Computed values

crystal; symmetry; case; functional; remark; isotropic ¹⁷O hyperfine constant A_iso [MHz]; electron–nuclear dipolar coupling constant T for ¹⁷O (A∥ = A_iso + 2T) [MHz]; e²qQ/h for ¹⁷O [MHz]; EFG asymmetry (V_xx − V_yy)/V_zz; local spin population from Voronoi analysis [electrons]; local s-channel spin population (PAW-sphere projection) [electrons]
InGaZnO4; P2/m; Al on Ga's site next to a vacancy of Zn, Ga and Zn ordered in rows, charge -1, spin 1/2, about C1 symmetry, nucleus: O with 3 In at 2.09 to 2.10 Å, 3.07 Å from the atom with the most spin; DFT-HSE06; this charge is never the stable one; -8.56; -5.90; 3.49; 0.17; 0.033; 0.001